DFT results

IrY₄Se₃ (No. 65) | r2SCAN | density of states N(E) averaged over approximately EF ± 0.2 eV 0.641 states/eV per atom
PbBi₂SnO₆ (No. 146) | MACE-MPA-0 (machine-learned potential) | C44 18.61 GPa | Voigt-Reuss-Hill Poisson ratio ν_VRH 0.391 | longitudinal sound velocity vl (polycrystalline) 3.133 km/s | isotropic aggregate VS 1.324 km/s | elastic-constant Debye temperature TD 174.6 K